DFT results

At the HSE06 level, A-type gadolinia (+1% equibiaxial strain in (0001)) (remark: doubtful: it includes the strain energy of another functional's geometry) shows an energy relative to the unstrained cell of -0.422 meV/atom.